First-principles data

crystal & space group & case & method & remark & result & measured \\
\hline
Li$_{3}$SO$_{4}$F & P-43m, #215 & - & SevenNet-l3i5 (machine-learned potential) & without LO-TO splitting & ω$_{max}$(Γ) 1065 cm-1 & - \\
Bi$_{2}$CaHg$_{2}$Na$_{2}$ & R-3m, #166 & (0001) biaxial strain, ε$_{∥}$ = +2%, ε$_{⊥}$ = 0 & r²SCAN & - & mean density of states in a window of roughly ±0.2 eV centred on E$_{F}$ 0.322 states/eV per atom; strain energy per atom 5.564 meV atom⁻¹; average in-plane stress (σ$_{xx}$ + σ$_{yy}$)/2 (tensile > 0) 1.460 GPa & - \\
HgIn4Sb4Se & R3m & +0.8% uniaxial strain along [11-20] & r²SCAN & - & strain energy per atom 0.341 meV atom⁻¹; uniaxial stress (+ tensile, − compressive) 0.418 GPa & - \\
rock-salt TlCl & Fm-3m & +2% biaxial strain in the (110) plane & DD-r2SCANH & - & calculated minimum direct energy gap 3.713 eV & unstrained TlCl (CsCl structure, Pm-3m): smallest direct gap = 3.41 eV (4.2 K, X6+ to X6-) \\
Ni$_{7}$Re & Fm-3m, #225 & - & GGA-PBEsol & - & mean density of states in a window of roughly ±0.2 eV centred on E$_{F}$ 1.527 states/eV per atom; spin polarization ratio near the Fermi energy -25.03 %; largest local magnetic moment (spin contribution) 0.706 Bohr magnetons & - \\
Sr2CdSeO6 & Fm-3m & - & r²SCAN & - & B$_{0}$ 140 GPa & - \\
Cr$_{2}$Zr$_{2}$CN$_{3}$ & Imm2, #44 & spin-unpolarized & GGA-PBEsol & - & lattice parameter a 3.003 Å; b lattice parameter 11.29 Å; lattice parameter c 4.873 Å; crystal density 6.845 g/cm3; mean nearest-neighbor separation 2.012 Å & - \\
Cs$_{2}$GeCl$_{2}$At$_{2}$ & I4/mmm, #139 & cell parameters taken from Cs$_{2}$SnCl$_{2}$At$_{2}$ & r²SCAN & - & c$_{13}$ 1.64 GPa; c$_{33}$ 11.39 GPa; c$_{44}$ 2.50 GPa; polycrystalline Poisson's ratio ν (Hill average) 0.237 & - \\
Mn16PbGe & C2/m & - & GGA-PBEsol & - & mean density of states in a window of roughly ±0.4 eV centred on E$_{F}$ 1.224 states/eV per atom; VRH shear modulus G 107.8 GPa; VRH-averaged elastic modulus E 282.8 GPa; polycrystalline Poisson's ratio ν (Hill average) 0.312; polycrystalline longitudinal sound velocity 6.438 km/s; transverse acoustic velocity v$_{T}$ in polycrystalline form 3.364 km/s & - \\
Pd$_{3}$Ni$_{4}$Co & Cmmm, #65 & - & GGA-PBEsol & - & average volume per atom 12 Å³ per atom & - \\
Ir$_{3}$MoSc$_{4}$ & I4/mmm, #139 & - & PBEsol+DMFT & - & maximum PM-phase persistent d-shell moment 0.717 Bohr magnetons; largest instantaneous d-shell moment m$_{inst}$ 1.854 Bohr magnetons; mass enhancement m*/m 1.280 & - \\
Al$_{2}$ScBN$_{4}$ & R3m, #160 & - & r²SCAN & - & calculated minimum direct energy gap 3.451 eV & - \\